Simulation summary

SevenNet-l3i5 (machine-learned potential) run on calcium manganese nitride (Ca3MnN3) in Cmcm, no. 63 (remark: not the ground state) finished: average volume per atom = 15 Å³ per atom
PBEsol+D3 run on SrAuTeF in P4/nmm (remark: doubtful: the cell is unstable against strain in DFT) finished: K_0 = 66 GPa
rev-vdW-DF2 run on Hf2PtS4Te2 in P3m1, no. 156, lattice parameters set to Hf2ZrS4Te2 values finished: density of states within about 0.2 eV of the Fermi energy = 0.205 states/eV per atom
DFT-LDA run on MoRuCo intermetallic in Amm2, no. 38, under biaxial strain of -1% in the (001) plane finished: density of states within about 0.2 eV of the Fermi energy = 0.959 states/eV per atom